DFT results

| Crystal | Space group | Functional | D(E) averaged from about 0.2 eV below to about 0.2 eV above EF [states/eV per atom] |
|---|---|---|---|
| Zr3S5Te | #156 | r2SCAN+D3(BJ) | 0.199 |
| Cd3SnSeTe3 | #38 | LDA | 0.148 |